Computed values

Formula; Space group; Case; Method; Remark; Mean change in bond length after relaxation, relative to the as-cut structure [%]; Maximum wire width measured from nucleus to nucleus [Å]
cubic wolfram; No. 229; free-standing 1.28 nm diameter [110] nanowire, 36 atoms per repeat; r²SCAN; magnetic here, unlike the bulk, perhaps spuriously; -1.8; 11.5